Computed values

## gaseous SnMe3(iPr), name: isopropyltrimethyltin
PBE0-D3(BJ)//ωB97X-D3(BJ) results
remark: not checked against measurements
vertical IP: 8.57 eV
adiabatic IE: 7.62 eV

## gaseous Ga(PH3), name: (phosphine)gallium
r2SCAN-D4//ωB97X-D3(BJ) results
remark: not checked against measurements
vertical IP: 5.69 eV
adiabatic IE: 5.58 eV
vertical EA: 0.35 eV
adiabatic electron affinity: 0.52 eV
anion VDE: 0.55 eV

## gaseous Ti(OtBu), name: (tert-butoxo)titanium
ωB97M-V//ωB97X-D3(BJ) results
remark: not checked against measurements; a ground state's spin is unsure
vertical IP: 6.00 eV
first adiabatic ionization energy (cation relaxes to a rearranged structure): 6.06 eV
vertical EA: 0.49 eV
adiabatic electron affinity: 0.73 eV

## gaseous IrF3, name: iridium trifluoride
B2GP-PLYP-D3(BJ)//ωB97X-D3(BJ) results
remark: not checked against measurements; an electronic state is unsure
vertical IP: 11.14 eV

## gaseous GaClBr2, name: dibromochlorogallium
ωB97M-V//ωB97X-D3(BJ) results
vertical IP: 11.07 eV

## gaseous InH2(iPr), name: dihydrido(isopropyl)indium
B2GP-PLYP-D3(BJ)//ωB97X-D3(BJ) results
remark: not checked against measurements
vertical IP: 8.81 eV
adiabatic IE: 7.76 eV
vertical EA: 0.17 eV
adiabatic electron affinity: 0.46 eV
anion VDE: 1.12 eV

## gaseous CoCp(CO)(NH3), name: ammine(carbonyl)(cyclopentadienyl)cobalt
r2SCAN-D4//ωB97X-D3(BJ) results
remark: not checked against measurements; a ground state's spin is unsure
vertical IP: 6.13 eV
adiabatic IE: 5.73 eV
adiabatic EA with the anion optimized to a complex of weakly interacting fragments: 0.80 eV

## gaseous P(tBu), name: (tert-butyl)phosphorus
CCSD(T)//ωB97X-D3(BJ) results
remark: not checked against measurements
vertical IP: 8.73 eV
first adiabatic ionization energy (cation relaxes to a rearranged structure): 7.35 eV
vertical EA: 0.74 eV
adiabatic electron affinity: 0.85 eV
anion VDE: 0.84 eV

## gaseous Pd(OAc), name: (acetato)palladium
B2GP-PLYP-D3(BJ)//ωB97X-D3(BJ) results
remark: not checked against measurements; lacks the spin-orbit correction
vertical IP: 9.16 eV
vertical EA: 1.00 eV

## gaseous CH2FCHF2, name: 1,1,2-trifluoroethane
B2GP-PLYP-D3(BJ)//ωB97X-D3(BJ) results
vertical IP: 12.68 eV
adiabatic IE: 11.45 eV

## gaseous TaF4(OtBu), name: (tert-butoxo)tetrafluorotantalum
B2GP-PLYP-D3(BJ)//ωB97X-D3(BJ) results
remark: not checked against measurements; an electronic state is unsure
vertical IP: 11.73 eV

## gaseous ScF, name: scandium monofluoride
PBE0-D3(BJ)//ωB97X-D3(BJ) results
remark: not checked against measurements; not a one-electron transition, so may not be a spectrum's first strong band
vertical IP: 6.43 eV

## gaseous GeMe2(NH2), name: amidodimethylgermanium
CCSD(T)//ωB97X-D3(BJ) results
remark: not checked against measurements
vertical IP: 6.99 eV
adiabatic IE: 5.95 eV
vertical EA: 0.59 eV
adiabatic electron affinity: 1.28 eV
anion VDE: 2.02 eV

## gaseous CrOBr3, name: tribromooxochromium
PBE0-D3(BJ)//ωB97X-D3(BJ) results
remark: not checked against measurements; the double hybrid and the other functionals disagree
vertical IP: 9.81 eV
anion VDE: 4.64 eV

## gaseous SiHF2Br, name: bromodifluorosilane
CCSD(T)//ωB97X-D3(BJ) results
vertical IP: 11.75 eV
adiabatic IE: 11.19 eV

## gaseous SeO2(OH)2, name: dihydroxodioxoselenium
CCSD(T)//ωB97X-D3(BJ) results
remark: not checked against measurements
vertical IP: 12.15 eV
adiabatic IE: 11.40 eV
vertical EA: 0.18 eV
adiabatic electron affinity: 1.63 eV
anion VDE: 3.58 eV

## gaseous Zn(EtCp), name: (ethylcyclopentadienyl)zinc
ωB97M-V//ωB97X-D3(BJ) results
remark: not checked against measurements
vertical IP: 7.64 eV
adiabatic IE: 7.29 eV
vertical EA: 1.20 eV
adiabatic EA with the anion optimized to a complex of weakly interacting fragments: 1.82 eV
VDE of the anionic complex of weakly interacting fragments: 2.78 eV

## gaseous AlCl(OSiH3), name: chloro(siloxo)aluminium
r2SCAN-D4//ωB97X-D3(BJ) results
remark: not checked against measurements
vertical IP: 8.67 eV
adiabatic IE: 7.60 eV
vertical EA: 1.43 eV
adiabatic electron affinity: 1.94 eV
anion VDE: 2.54 eV

## gaseous CuF(OH), name: fluoro(hydroxo)copper
ωB97M-V//ωB97X-D3(BJ) results
remark: not checked against measurements
vertical IP: 11.36 eV

## gaseous IrMeF, name: fluoro(methyl)iridium
CCSD(T)//ωB97X-D3(BJ) results
remark: not checked against measurements; a ground state's spin is unsure
vertical IP: 9.18 eV
first adiabatic ionization energy (cation relaxes to a rearranged structure): 8.41 eV
vertical EA: 1.77 eV
VDE of the anion after isomerisation: 2.70 eV

## gaseous InMeCl, name: chloro(methyl)indium
B2GP-PLYP-D3(BJ)//ωB97X-D3(BJ) results
remark: not checked against measurements
vertical IP: 7.94 eV
adiabatic IE: 6.93 eV
vertical EA: 1.66 eV
adiabatic electron affinity: 2.10 eV
anion VDE: 2.35 eV

## gaseous Si(NEtMe)(OMe)2, name: (ethylmethylamido)dimethoxosilicon
r2SCAN-D4//ωB97X-D3(BJ) results
remark: not checked against measurements
vertical IP: 7.03 eV
adiabatic IE: 5.70 eV
vertical EA: 0.28 eV
adiabatic electron affinity: 1.12 eV
anion VDE: 1.91 eV

## gaseous WO(NMe2), name: (dimethylamido)oxotungsten
ωB97M-V//ωB97X-D3(BJ) results
remark: not checked against measurements
vertical IP: 7.78 eV
vertical EA: 1.17 eV

## gaseous SiHCl3, name: trichlorosilane (TCS)
B2GP-PLYP-D3(BJ)//ωB97X-D3(BJ) results
vertical IP: 11.74 eV
adiabatic IE: 11.30 eV
adiabatic electron affinity: 0.41 eV

## gaseous Sn(OtBu)2, name: bis(tert-butoxo)tin
PBE0-D3(BJ)//ωB97X-D3(BJ) results
remark: not checked against measurements
vertical IP: 8.52 eV
adiabatic IE: 8.26 eV
vertical EA: 0.42 eV
adiabatic electron affinity: 0.73 eV
anion VDE: 1.00 eV

## gaseous ScOCl, name: chlorooxoscandium
PBE0-D3(BJ)//ωB97X-D3(BJ) results
remark: not checked against measurements
vertical IP: 9.99 eV
adiabatic IE: 9.50 eV
vertical EA: 1.29 eV
adiabatic electron affinity: 1.38 eV
anion VDE: 1.46 eV

## gaseous Mn(CO)2, name: dicarbonylmanganese
r2SCAN-D4//ωB97X-D3(BJ) results
remark: not checked against measurements
vertical IP: 7.42 eV
vertical EA: 0.47 eV

## gaseous Cr(CO)3, name: tricarbonylchromium
r2SCAN-D4//ωB97X-D3(BJ) results
remark: a ground state's spin is unsure
vertical IP: 7.07 eV
adiabatic IE: 6.64 eV

## gaseous GaMe(dmae), name: (2-dimethylaminoethoxo)(methyl)gallium
r2SCAN-D4//ωB97X-D3(BJ) results
remark: not checked against measurements
vertical IP: 6.35 eV
adiabatic IE: 5.21 eV
vertical EA: 0.20 eV
adiabatic electron affinity: 0.77 eV
anion VDE: 1.33 eV

## gaseous Ge(NMe2)4, name: tetrakis(dimethylamino)germane
PBE0-D3(BJ)//ωB97X-D3(BJ) results
remark: not checked against measurements
vertical IP: 7.26 eV
adiabatic IE: 6.93 eV

## gaseous Zr(SH), name: (sulfanyl)zirconium
CCSD(T)//ωB97X-D3(BJ) results
remark: not checked against measurements; a ground state's spin is unsure; the neutral has a lower form
vertical IP: 6.41 eV
adiabatic IE: 6.31 eV
vertical EA: 1.22 eV
AEA with rearrangement upon electron attachment: 3.01 eV

## gaseous MoMeF, name: fluoro(methyl)molybdenum
r2SCAN-D4//ωB97X-D3(BJ) results
remark: not checked against measurements
vertical IP: 8.26 eV
adiabatic IE: 8.14 eV
vertical EA: 0.49 eV